Relaxed structures from a DFT study of O on P's site at the P core of the 30° Shockley partial in InP (F-43m)

They can include metastable forms and reference structures, such as a clean host or a free molecule. Learned potentials proposed many of the starting structures, and made any amorphous part.

The defect in the dipole's cell (In288OP287, net moment 1 μB), relaxed in r2SCAN:
576
Lattice="22.3452 -20.4671 0.9988 21.172 20.4671 -0.9253 0 0 16.707" pbc="T T T"
P 13.007 9.788 -0.406
In 27.559 7.24 -0.255
P 27.538 9.803 -0.255
In 15.435 10.632 -0.275
In 29.935 10.698 -0.338
P 17.887 6.373 -0.228
P 25.151 6.383 -0.196
In 20.307 7.219 -0.192
P 20.282 9.776 -0.206
In 22.696 10.623 -0.201
P 15.469 13.194 -0.248
P 22.7 13.18 -0.16
In 17.893 14.044 -0.17
In 25.105 14.03 -0.195
In 25.22 3.824 -0.136
P 17.972 16.602 -0.075
P 25.147 16.584 -0.11
In 20.397 17.469 -0.054
In 15.823 0.399 0.031
In 22.935 0.414 0.022
P 13.483 -0.546 0.134
In 27.994 -2.979 0.233
In 13.297 -3.13 0.28
P 30.53 -7.229 0.391
P 32.977 -3.739 0.368
In 11.158 -6.278 0.495
In 32.95 -6.319 0.483
O 11.185 -4.037 0.469
P 8.773 -7.211 0.626
In 6.371 -3.03 0.749
In 35.419 -2.923 0.85
P 6.406 -0.465 0.878
In 4.075 0.462 0.998
P 42.968 -0.44 1.103
In 40.572 0.425 1.17
P 4.418 2.997 1.247
P 35.621 -0.39 1.281
In 6.875 3.811 1.307
P 6.928 6.372 1.421
In 35.924 3.896 1.519
P 10.011 -0.718 1.619
P 35.965 6.451 1.557
In 9.362 7.202 1.617
P 11.89 2.905 1.719
P 33.521 3.133 1.689
In 31.146 7.301 1.701
P 31.128 9.851 1.732
In 11.796 10.673 1.664
In 14.298 3.816 1.844
P 14.242 6.375 1.763
P 28.764 6.394 1.826
P 16.654 9.783 1.824
In 26.314 10.624 1.839
In 28.826 3.831 1.887
P 21.522 6.372 1.903
In 16.667 7.224 1.85
In 23.935 7.22 1.892
P 23.905 9.777 1.883
In 19.074 10.631 1.881
P 19.093 13.19 1.921
P 26.304 13.179 1.879
In 21.509 14.043 1.938
P 31.264 -0.451 1.977
P 19.175 2.968 1.952
P 26.427 2.971 1.956
In 21.59 3.816 1.967
P 21.577 16.601 2.031
In 23.99 17.463 2.003
P 24.171 -0.442 2.107
In 12.249 0.394 2.141
In 19.332 0.418 2.13
In 26.573 0.416 2.069
P 16.927 -0.433 2.182
P 19.533 -17.481 2.299
In 21.94 -16.62 2.251
P 22.008 -14.062 2.336
In 24.424 -13.213 2.342
In 21.992 -6.393 2.337
P 21.918 -3.838 2.259
In 10.088 -3.23 2.319
In 17.027 -2.987 2.265
In 24.334 -2.994 2.267
In 33.508 0.665 2.333
In 17.199 -13.19 2.398
P 24.446 -10.654 2.372
P 17.2 -10.635 2.426
In 19.609 -9.794 2.376
In 26.868 -9.81 2.416
P 26.857 -7.25 2.384
P 19.58 -7.238 2.356
In 14.745 -6.403 2.45
P 14.609 -3.853 2.361
P 29.232 -3.838 2.355
In 31.652 -2.949 2.393
In 12.352 -9.754 2.54
In 29.279 -6.395 2.459
P 31.729 -10.689 2.561
P 12.322 -7.182 2.571
P 34.165 -7.218 2.6
In 7.525 -6.431 2.722
In 36.6 -6.396 2.828
P 7.629 -3.891 2.76
In 7.851 0.382 2.807
P 36.662 -3.836 2.921
In 39.11 -3.005 3.02
P 2.982 -0.443 3.103
P 39.372 -0.456 3.24
In 0.593 0.434 3.164
In 36.981 0.38 3.351
P 8.15 2.896 3.375
P 37.098 2.966 3.571
In 10.596 3.719 3.747
P 10.587 6.304 3.727
In 34.765 7.298 3.655
In 32.378 3.994 3.804
P 32.342 6.524 3.793
In 13.002 7.212 3.833
P 13.007 9.786 3.772
In 29.921 10.66 3.836
In 27.554 7.234 3.918
P 27.522 9.79 3.92
In 15.432 10.638 3.902
P 15.457 13.202 3.929
P 15.524 2.968 3.971
P 30.035 2.971 3.962
In 17.951 3.816 4.026
In 25.214 3.819 4.036
P 17.887 6.373 3.951
P 25.149 6.376 3.978
In 20.307 7.221 3.986
P 20.288 9.78 3.97
In 22.703 10.632 3.975
P 22.718 13.192 4.015
In 17.883 14.044 4.012
In 25.127 14.05 3.982
In 30.121 0.39 4.105
P 22.81 2.966 4.062
P 17.95 16.602 4.115
P 25.218 16.612 4.057
In 20.373 17.464 4.129
P 27.73 -0.451 4.195
P 20.571 -0.441 4.203
In 15.654 0.423 4.239
In 22.968 0.414 4.185
P 23.136 -17.475 4.338
In 25.558 -16.617 4.341
P 18.274 -3.838 4.35
In 20.688 -2.994 4.331
In 18.318 -16.626 4.396
P 25.632 -14.059 4.434
In 20.796 -13.21 4.43
P 23.206 -7.244 4.433
In 18.37 -6.391 4.443
P 25.559 -3.848 4.375
In 27.98 -2.994 4.417
P 13.219 -0.445 4.371
P 18.388 -14.063 4.473
In 28.058 -13.216 4.499
P 28.094 -10.653 4.516
P 20.812 -10.649 4.462
In 15.994 -9.797 4.523
In 23.227 -9.802 4.456
P 15.968 -7.245 4.516
In 25.626 -6.404 4.46
P 32.992 -3.727 4.543
In 13.463 -2.999 4.481
P 13.582 -10.618 4.598
In 30.521 -9.797 4.628
P 30.534 -7.223 4.567
In 11.114 -6.36 4.687
In 32.954 -6.311 4.659
P 11.053 -3.783 4.652
P 8.731 -7.257 4.798
In 6.474 -3.011 4.892
In 35.46 -2.965 5.022
P 6.747 -0.449 5.001
In 4.302 0.421 5.136
In 33.594 0.658 5.129
P 42.887 -0.443 5.293
In 40.496 0.43 5.374
P 4.453 2.977 5.412
P 35.842 -0.465 5.486
In 6.894 3.804 5.457
P 6.938 6.369 5.581
In 35.949 3.908 5.674
P 35.969 6.461 5.732
In 9.367 7.204 5.784
In 11.797 10.676 5.839
P 11.844 2.886 5.927
P 33.564 3.11 5.861
P 14.231 6.361 5.945
In 31.136 7.297 5.902
P 31.125 9.84 5.914
In 14.275 3.797 6.034
In 28.812 3.829 6.03
P 28.754 6.389 6
In 16.659 7.218 6.026
P 16.651 9.779 5.997
In 26.309 10.618 6.017
P 19.189 2.975 6.127
P 26.415 2.967 6.129
In 21.601 3.82 6.143
P 21.526 6.374 6.078
In 23.938 7.218 6.066
P 23.902 9.774 6.06
In 19.073 10.628 6.056
P 19.098 13.187 6.093
P 26.3 13.172 6.061
In 21.513 14.044 6.108
P 31.47 -0.379 6.179
P 21.589 16.603 6.194
In 24.003 17.475 6.156
P 16.967 -0.437 6.28
P 24.142 -0.448 6.299
In 19.361 0.425 6.267
In 26.534 0.412 6.27
In 21.925 -16.616 6.43
P 21.907 -3.839 6.436
In 17.099 -2.989 6.449
In 24.324 -2.999 6.445
P 19.514 -17.478 6.477
P 22 -14.057 6.514
In 24.416 -13.202 6.519
P 24.446 -10.643 6.548
P 19.575 -7.234 6.537
In 21.988 -6.394 6.517
P 14.709 -3.858 6.532
P 29.257 -3.815 6.528
In 17.204 -13.187 6.574
P 17.198 -10.632 6.608
In 19.607 -9.791 6.554
In 26.87 -9.8 6.595
P 26.866 -7.239 6.56
In 14.755 -6.412 6.607
In 29.29 -6.378 6.634
In 31.681 -2.904 6.568
In 12.103 0.402 6.564
P 31.731 -10.687 6.734
In 12.372 -9.826 6.704
P 12.36 -7.279 6.705
P 34.163 -7.216 6.776
In 7.528 -6.456 6.908
In 9.932 -3.106 6.903
In 36.598 -6.398 7.018
P 7.535 -3.91 7.002
P 36.652 -3.84 7.129
In 39.092 -2.989 7.211
P 3.014 -0.429 7.191
In 7.689 0.443 7.233
In 0.616 0.434 7.28
P 39.311 -0.435 7.464
In 36.919 0.464 7.607
P 8.096 2.963 7.581
P 9.937 -0.634 7.743
P 37.094 3.023 7.762
In 34.759 7.282 7.843
In 10.564 3.745 7.942
P 10.578 6.324 7.906
P 13.008 9.793 7.948
In 32.363 3.904 7.954
P 32.35 6.458 7.962
In 12.999 7.221 8.01
In 29.907 10.639 8.014
P 15.556 2.977 8.143
P 29.996 3 8.128
P 17.895 6.389 8.126
In 27.547 7.216 8.098
P 20.285 9.783 8.148
P 27.512 9.772 8.098
In 15.438 10.635 8.079
P 15.471 13.197 8.106
In 30.175 0.451 8.21
P 22.81 2.965 8.244
In 17.969 3.838 8.197
In 25.217 3.815 8.218
P 25.141 6.371 8.158
In 20.315 7.228 8.162
In 22.699 10.628 8.152
P 22.702 13.185 8.194
In 17.896 14.046 8.184
In 25.109 14.033 8.158
P 25.142 16.589 8.245
P 27.78 -0.437 8.342
P 17.979 16.604 8.28
In 20.407 17.469 8.304
P 20.532 -0.434 8.392
In 15.86 0.443 8.386
In 22.937 0.412 8.375
P 23.143 -17.476 8.502
In 25.566 -16.617 8.498
P 25.566 -3.84 8.548
In 20.699 -2.986 8.52
P 13.524 -0.479 8.492
In 18.329 -16.615 8.584
P 25.635 -14.06 8.599
In 20.798 -13.204 8.611
P 20.814 -10.644 8.639
In 23.229 -9.798 8.635
P 23.211 -7.24 8.61
In 18.362 -6.39 8.627
In 25.631 -6.397 8.635
P 18.292 -3.833 8.554
In 13.548 -3.034 8.643
In 27.989 -2.982 8.585
P 18.389 -14.054 8.655
In 28.064 -13.227 8.665
P 28.094 -10.66 8.689
In 15.983 -9.796 8.705
P 15.955 -7.239 8.699
P 30.53 -7.228 8.744
P 32.977 -3.737 8.722
P 13.572 -10.628 8.802
In 30.519 -9.801 8.803
In 11.174 -6.566 8.841
In 32.95 -6.318 8.837
P 11.228 -4.05 8.848
P 8.738 -7.287 8.976
In 6.357 -3.007 9.098
In 35.419 -2.921 9.203
P 6.401 -0.445 9.23
In 4.067 0.466 9.351
P 42.97 -0.439 9.458
In 40.573 0.426 9.523
P 35.621 -0.388 9.635
P 4.412 3.001 9.6
In 6.863 3.831 9.659
P 6.925 6.388 9.774
In 35.923 3.9 9.878
P 35.961 6.455 9.925
P 9.983 -0.642 9.986
P 33.52 3.134 10.045
In 9.362 7.207 9.97
In 11.797 10.676 10.018
P 11.895 2.922 10.071
P 14.246 6.385 10.117
In 31.143 7.285 10.057
P 31.129 9.832 10.086
In 14.304 3.829 10.198
In 28.824 3.823 10.242
P 28.76 6.384 10.181
In 16.671 7.231 10.205
In 23.936 7.221 10.247
P 16.657 9.789 10.178
P 23.904 9.778 10.238
In 19.077 10.635 10.236
In 26.312 10.624 10.194
P 26.308 13.18 10.232
P 31.263 -0.45 10.332
P 19.182 2.975 10.306
P 26.424 2.967 10.311
In 21.596 3.821 10.322
P 21.524 6.376 10.257
P 19.097 13.194 10.275
In 21.513 14.046 10.293
In 26.572 0.412 10.424
P 21.59 16.604 10.391
In 24.008 17.465 10.372
P 16.945 -0.428 10.536
P 24.17 -0.444 10.462
In 12.248 0.411 10.494
In 19.345 0.426 10.486
In 21.94 -16.62 10.605
P 21.917 -3.838 10.619
In 17.103 -2.981 10.65
In 24.334 -2.996 10.623
P 19.532 -17.48 10.652
P 22.007 -14.061 10.689
In 24.424 -13.213 10.695
P 24.445 -10.653 10.724
In 19.606 -9.792 10.731
P 26.856 -7.25 10.736
P 19.579 -7.236 10.712
In 21.992 -6.393 10.692
P 29.229 -3.838 10.708
In 31.651 -2.948 10.746
In 33.508 0.666 10.689
In 17.196 -13.189 10.754
P 17.196 -10.635 10.784
In 26.868 -9.81 10.769
In 14.752 -6.406 10.799
In 29.278 -6.395 10.812
P 14.712 -3.85 10.754
In 9.972 -3.106 10.846
P 31.73 -10.684 10.914
In 12.373 -9.82 10.924
P 12.358 -7.271 10.962
P 34.166 -7.215 10.953
In 7.536 -6.441 11.073
P 7.572 -3.89 11.136
In 36.601 -6.394 11.182
In 7.836 0.426 11.159
P 36.664 -3.835 11.273
In 39.113 -3.005 11.373
P 2.985 -0.441 11.461
In 0.594 0.433 11.519
P 39.373 -0.455 11.593
In 36.981 0.38 11.705
P 8.139 2.926 11.73
P 37.098 2.966 11.927
In 34.765 7.301 12.033
In 10.594 3.725 12.098
P 10.587 6.309 12.081
P 13.008 9.788 12.126
In 32.379 3.994 12.162
P 32.342 6.525 12.153
In 13.003 7.214 12.188
In 29.923 10.659 12.183
P 15.525 2.968 12.323
P 30.035 2.972 12.319
P 17.888 6.374 12.305
P 25.15 6.377 12.333
In 20.308 7.223 12.341
In 27.555 7.235 12.271
P 20.29 9.781 12.325
P 27.524 9.791 12.273
In 15.433 10.639 12.257
In 22.705 10.634 12.33
P 15.458 13.203 12.283
In 25.132 14.053 12.335
P 22.811 2.968 12.418
In 17.952 3.817 12.38
In 25.215 3.82 12.391
P 22.722 13.194 12.37
In 17.884 14.044 12.366
P 25.24 16.614 12.433
In 22.97 0.415 12.542
In 30.121 0.391 12.46
P 17.952 16.602 12.469
In 20.375 17.464 12.483
P 27.73 -0.451 12.55
P 20.575 -0.44 12.561
In 15.656 0.423 12.585
P 23.136 -17.475 12.691
In 25.557 -16.615 12.697
P 18.293 -3.838 12.747
P 25.559 -3.848 12.731
In 20.701 -2.993 12.704
P 13.22 -0.446 12.716
In 18.319 -16.626 12.751
P 18.388 -14.063 12.828
P 25.632 -14.058 12.788
In 20.797 -13.21 12.784
P 20.812 -10.649 12.816
In 23.228 -9.802 12.81
P 23.206 -7.244 12.788
In 18.374 -6.392 12.804
In 25.627 -6.404 12.815
In 13.478 -3 12.819
In 27.98 -2.994 12.772
In 28.058 -13.215 12.857
P 28.094 -10.651 12.871
In 15.994 -9.795 12.884
P 15.97 -7.244 12.874
P 30.534 -7.222 12.92
P 32.991 -3.727 12.895
P 13.583 -10.615 13.006
In 30.521 -9.796 12.983
In 11.118 -6.361 13.017
In 32.954 -6.31 13.012
P 11.071 -3.781 13.071
P 8.735 -7.257 13.152
In 6.502 -3.008 13.295
In 35.46 -2.966 13.374
P 6.753 -0.446 13.354
In 4.305 0.421 13.496
In 33.595 0.658 13.485
P 42.889 -0.443 13.649
In 40.498 0.429 13.728
P 35.842 -0.466 13.838
P 4.453 2.976 13.767
In 6.894 3.803 13.823
P 6.938 6.368 13.941
In 35.951 3.905 14.032
P 35.974 6.457 14.098
In 9.366 7.204 14.14
P 33.565 3.11 14.217
In 11.796 10.676 14.193
P 11.84 2.879 14.277
P 14.229 6.355 14.299
In 31.14 7.314 14.259
P 31.127 9.861 14.27
In 14.271 3.789 14.386
In 28.814 3.838 14.385
P 21.525 6.373 14.433
P 28.759 6.4 14.355
In 16.656 7.214 14.38
In 23.938 7.219 14.421
P 16.65 9.776 14.351
P 23.906 9.775 14.415
In 19.072 10.626 14.41
In 26.314 10.619 14.372
P 19.098 13.185 14.446
P 26.301 13.174 14.415
P 31.47 -0.379 14.534
P 19.184 2.97 14.481
P 26.418 2.972 14.484
In 21.597 3.818 14.498
In 21.513 14.043 14.462
P 21.588 16.602 14.549
In 24.001 17.473 14.515
P 16.956 -0.443 14.632
In 19.352 0.419 14.622
In 26.536 0.417 14.625
P 24.145 -0.446 14.654
P 19.516 -17.479 14.83
In 21.927 -16.617 14.785
P 21.915 -3.84 14.803
In 17.056 -2.993 14.825
In 24.331 -2.997 14.805
P 22.002 -14.058 14.867
In 17.207 -13.186 14.93
In 24.417 -13.202 14.874
P 24.448 -10.644 14.901
In 19.611 -9.793 14.91
P 19.579 -7.237 14.896
P 26.867 -7.239 14.914
In 21.991 -6.395 14.874
P 14.647 -3.855 14.918
P 29.258 -3.815 14.882
In 31.682 -2.904 14.922
In 12.107 0.394 14.91
P 17.202 -10.632 14.966
In 26.871 -9.801 14.951
In 14.754 -6.402 14.954
In 29.291 -6.378 14.989
P 31.731 -10.688 15.089
In 12.354 -9.752 15.091
P 12.329 -7.18 15.104
P 34.162 -7.217 15.13
In 7.525 -6.453 15.262
In 36.597 -6.399 15.372
P 7.622 -3.913 15.392
In 10.077 -3.195 15.41
P 36.65 -3.841 15.481
P 3.015 -0.431 15.548
In 39.09 -2.991 15.562
In 0.618 0.434 15.635
In 7.705 0.405 15.591
P 39.313 -0.438 15.817
P 8.106 2.933 15.934
In 36.92 0.459 15.96
P 9.963 -0.688 16.098
P 37.099 3.016 16.116
In 34.756 7.3 16.196
In 10.565 3.738 16.296
In 32.364 3.911 16.307
P 10.577 6.317 16.26
P 32.351 6.467 16.316
In 12.997 7.215 16.364
P 15.536 2.944 16.496
P 29.999 3.005 16.482
In 30.177 0.456 16.563
P 22.812 2.969 16.597
In 17.951 3.817 16.551
P 20.528 -0.434 16.745
P 27.783 -0.434 16.696
P 23.144 -17.476 16.857
In 18.331 -16.617 16.937
In 25.568 -16.62 16.854
P 18.275 -3.835 16.911
P 25.573 -3.839 16.905
In 20.687 -2.986 16.876
P 18.394 -14.056 17.008
P 25.636 -14.062 16.954
In 20.801 -13.206 16.964
In 28.066 -13.23 17.024
P 28.095 -10.663 17.045
P 20.819 -10.647 16.993
In 23.233 -9.799 16.989
P 23.215 -7.242 16.964
In 18.357 -6.392 16.98
In 25.634 -6.396 16.99
In 15.985 -9.788 17.058
P 15.948 -7.232 17.052
P 13.57 -10.605 17.156
In 30.519 -9.803 17.158
